CaSc2Pd2 (P4/mbm); DFT-r2SCAN; permittivity at 633 nm (ε1) -4.6; permittivity at 633 nm (ε2) 10